Simulation summary

formula, case, theory, remark, height of the mobile cation above the layer's middle [Å]
two-dimensional CuInP₂S₆ monolayer of the CuInP₂S₆ type, "with +1% strain applied biaxially, initialized polar and then relaxed, upward dipole", r2SCAN+rVV10, this method missed its lab check, 1.358